First-principles data

| formula | system | method | highest occupied level of the slab relative to the vacuum level before reaction [eV] | vacuum-aligned LUMO level of the starting slab [eV] | E_HOMO of the reacted slab (E_vac = 0, any gas product removed) [eV] | bottom of the slab's unoccupied states relative to vacuum at the end of the step, with any evolved gas removed [eV] |
|---|---|---|---|---|---|---|
| OH-terminated SiO₂(101) (α-cristobalite, single silanols, 4.9 OH nm⁻²) | etch step (*O)3Hf(OH) + HCl(g) → (*O)3HfCl + H2O(g) (HCl replacing OH; Hf in place of the reacting Si atom), A_cell = 1.63 nm² | r2SCAN+rVV10 | -8.21 | -1.62 | -8.24 | -1.63 |